{"formula": "Nb2Co3Si Laves phase", "xc": "r2SCAN", "n(Nb 4d) per atom summed over filled states": 4.3, "band center ε_4d − EF of occupied Nb states [eV]": -2.68, "n(Co 3d) per atom summed over filled states": 7.9, "band center ε_3d − EF of occupied Co states [eV]": -2.12, "n(Si 3p) per atom summed over filled states": 3.0, "band center ε_3p − EF of occupied Si states [eV]": -4.32}
{"formula": "Mg31NiO32", "sg": "#221", "xc": "r2SCAN+U", "n(Ni 3d) per atom summed over filled states": 8.2, "band center ε_3d − E_VBM of occupied Ni states [eV]": -2.42, "n(O 2p) per atom summed over filled states": 5.5, "band center ε_2p − E_VBM of occupied O states [eV]": -2.20}
{"formula": "Hf2VAuN", "sg": "#123", "xc": "r2SCAN", "n(N 2p) per atom summed over filled states": 4.1, "band center ε_2p − EF of occupied N states [eV]": -5.77}
{"formula": "Sr2Pd6Sb3", "sg": "#189", "xc": "r2SCAN", "n(Pd 4d) per atom summed over filled states": 9.4, "band center ε_4d − EF of occupied Pd states [eV]": -2.81, "n(Sb 5s) per atom summed over filled states": 1.6, "band center ε_5s − EF of occupied Sb states [eV]": -9.97, "n(Sb 5p) per atom summed over filled states": 3.7, "band center ε_5p − EF of occupied Sb states [eV]": -3.39}
{"formula": "Zr2Se", "sg": "#194", "xc": "r2SCAN", "n(Zr 4d) per atom summed over filled states": 3.0, "band center ε_4d − EF of occupied Zr states [eV]": -2.09, "n(Se 4p) per atom summed over filled states": 4.5, "band center ε_4p − EF of occupied Se states [eV]": -5.04}
{"formula": "TlTiHF6", "sg": "#1", "xc": "r2SCAN", "n(H 1s) per atom summed over filled states": 0.3, "band center ε_1s − E_VBM of occupied H states [eV]": -7.09, "n(F 2p) per atom summed over filled states": 5.5, "band center ε_2p − E_VBM of occupied F states [eV]": -2.92}
{"formula": "Hf3Zr3AlSb2", "sg": "#189", "xc": "r2SCAN", "n(Hf 5d) per atom summed over filled states": 3.1, "band center ε_5d − EF of occupied Hf states [eV]": -1.78, "n(Zr 4d) per atom summed over filled states": 3.2, "band center ε_4d − EF of occupied Zr states [eV]": -1.71, "n(Al 3p) per atom summed over filled states": 2.4, "band center ε_3p − EF of occupied Al states [eV]": -2.10}
{"formula": "HfPtAl", "sg": "#190", "xc": "r2SCAN", "n(Hf 5d) per atom summed over filled states": 3.0, "band center ε_5d − EF of occupied Hf states [eV]": -2.87, "n(Pt 5d) per atom summed over filled states": 8.8, "band center ε_5d − EF of occupied Pt states [eV]": -4.37, "n(Al 3p) per atom summed over filled states": 2.4, "band center ε_3p − EF of occupied Al states [eV]": -3.40}
{"formula": "CaBiGaO4", "sg": "#63", "xc": "r2SCAN", "n(Ga 4p) per atom summed over filled states": 0.8, "band center ε_4p − E_VBM of occupied Ga states [eV]": -3.84, "n(O 2p) per atom summed over filled states": 5.1, "band center ε_2p − E_VBM of occupied O states [eV]": -2.72}
{"formula": "Tl2GeF6", "sg": "P-3m1", "xc": "r2SCAN", "n(Tl 6s) per atom summed over filled states": 1.9, "band center ε_6s − E_VBM of occupied Tl states [eV]": -1.23, "n(Tl 6p) per atom summed over filled states": 0.4, "band center ε_6p − E_VBM of occupied Tl states [eV]": -2.94, "n(Ge 4s) per atom summed over filled states": 0.5, "band center ε_4s − E_VBM of occupied Ge states [eV]": -7.35}
{"formula": "YScNiIr", "sg": "#216", "xc": "r2SCAN", "n(Y 4d) per atom summed over filled states": 2.3, "band center ε_4d − EF of occupied Y states [eV]": -2.82, "n(Sc 3d) per atom summed over filled states": 1.8, "band center ε_3d − EF of occupied Sc states [eV]": -2.46, "n(Ni 3d) per atom summed over filled states": 8.9, "band center ε_3d − EF of occupied Ni states [eV]": -1.76}
{"formula": "C18H28Br2O2", "sg": "#2", "xc": "r2SCAN+rVV10", "n(C 2p) per atom summed over filled states": 2.9, "band center ε_2p − E_VBM of occupied C states [eV]": -4.94, "n(H 1s) per atom summed over filled states": 0.7, "band center ε_1s − E_VBM of occupied H states [eV]": -5.10, "n(O 2p) per atom summed over filled states": 4.3, "band center ε_2p − E_VBM of occupied O states [eV]": -4.96}